Q: What does LAK on r²SCAN geometries give for an O atom (bonded to 3 In and 1 Zn; to 4 In without the defect; 3.87 Å from the defect) at interstitial H (charge +1; as a hydroxyl; nearest metals Zn at 2.5 Å, In at 2.8 Å, In at 2.9 Å, In at 2.9 Å and In at 3.0 Å) in a-InGaZnO (In:Ga:Zn = 10:1:1) (remark: such values missed their lab check; a learned potential made the glass)?
A: The ¹⁷O QCC (C_Q) is -2.19 MHz.

Q: What does HSE06 on r²SCAN geometries give for an O atom (neighbours Zn at 1.89 Å (which has 4 O), Zn at 1.99 Å (4 O), Zn at 2.01 Å (4 O), In at 2.21 Å (5 O); 3.47 Å from the defect) at an O vacancy holding one H (charge 0; as H on metal; the missing O was bonded to 3 In; nearest metals In at 1.8 Å, In at 2.0 Å, In at 2.2 Å, Zn at 3.1 Å and Zn at 3.3 Å) in a-InGaZnO4 at a low density of 4.75 g/cm³ (remark: a learned potential made the glass; it may ionize in a larger cell; this form is never the stable one in HSE06)?
A: The site-projected s spin magnetisation (PAW sphere) is 0.004 electrons and the α minus β p-electron population in the atom's PAW sphere is 0.032 electrons.

Q: What does ωB97X-D3(BJ) give for gaseous PtHMe(cod)⁺ (doublet, cation of: (1,5-cyclooctadiene)hydrido(methyl)platinum)?
A: The zero-point energy is 6.218 eV.

Q: What does B3LYP-D4/C-PCM give for the Si–C cleavage reaction of SiF3-CH2SiH3 (a cluster modeling SiC or SiCO) with H3PO4 in water (associative attack at 1 molar etchant, with 3 more water molecules included explicitly) (remark: this method missed its lab check)?
A: The Gibbs free energy increase at 25 °C between the two points that define the ωB97M-V barrier is 167.1 kJ mol⁻¹.

Task: estimate the HSE06 ΔSCF on r²SCAN+rVV10 geometries result for a C atom (in C5H7O2; bonded to O and 2 C; one of 2 alike) of reacted acetylacetone (enol) (split into C5H7O2 (on Ga) and H (on O)) on β-phase Ga2O3 (010) facet with a hydroxyl layer of 5.8 terminally bound and 5.8 bridge-bonded OH per nm² (adsorbed at an areal density of 0.73/nm²) (remark: not checked against measurements; other products may be lower).
Answer: core-electron binding-energy shift of C 1s relative to C bonded to O and 2 C in Hacac vapour, C–O 1.25 Å, C–C 1.43 to 1.50 Å -0.69 eV

Task: estimate the ωB97M-V/SMD//B3LYP-D4 result for the silicon nitride wet-etch step in which aqueous HF with H3PO4 breaks the Si-N bond of the model cluster Si(NHSiH3)2F-NHSiH3 (1 M pre-complexed etchant, +3 explicit H2O, associative route) (remark: this method missed its lab check; another of the molecules may react from a side branch more easily; rough, as its top isn't a saddle; ωB97M-V's Si-N barriers are far below those from measured etch rates).
Answer: gas-phase electronic contribution to the activation free energy at 25 °C -61.8 kJ mol⁻¹, zero-point energy contribution to the Gibbs free energy of activation at 25 °C 10.5 kJ mol⁻¹, ΔH_therm contribution to ΔG‡(25 °C) -0.4 kJ mol⁻¹ and -TΔS term in the Gibbs free energy barrier at 25 °C 57.0 kJ mol⁻¹

Q: What does harmonic transition-state theory on rev-vdW-DF2 give for the elementary step CH3OH* ⟶ CH2OH* + H* on a Rh(211) surface precovered with hexafluoroacetylacetonate at 1.7 nm⁻² (1.78 nm² cell, hfac: hexafluoroacetylacetonate) (remark: this method missed its lab check on clean surfaces' barriers; the layer has a lower arrangement that the search missed; the layer rearranges into a higher form than its reference, and a lower one may exist; the search may have missed a lower arrangement of the layer; any barrier to entering the layer is left out)?
A: The log10 of the reactive sticking coefficient at 300 °C, neglecting site blocking by the layer is 0.0.

Q: What does rev-vdW-DF2 on r²SCAN+rVV10 geometries give for a single O2 molecule on unsupported monolayer h-BN with a naphthalene-shaped ten-atom nanopore whose 8 edge atoms are singly H-passivated (the two faces of the relaxed defect are inequivalent, one labelled upper) (remark: r2SCAN+rVV10 missed its lab check on the few such cases measured; the molecule can also react with the sheet)?
A: The upper-side physisorption energy E_ads, negative for binding is -0.107 eV.